Computed values

a shorted capacitor of wurtzite Al0.86Sc0.14N (0001) between V-ended VN(111) electrodes, 8 cation planes thick, ordered alloy with zigzag chains of the rarer cation, rock-salt VN strained to fit the film, abrupt single-domain model, at the interface that the polarization points toward; r2SCAN+rVV10 (remark: not checked against measurements); number of contacts from film N to electrode V, normalized by interface area 1.6 per nm²; smallest interatomic separation between film-side N and electrode-side V 2.56 Å; average length of interfacial contacts between N atoms of the film and V atoms of the electrode 2.56 Å; number of contacts from film Al to electrode V, normalized by interface area 23.0 per nm²; smallest interatomic separation between film-side Al and electrode-side V 2.66 Å; average length of interfacial contacts between Al atoms of the film and V atoms of the electrode 2.91 Å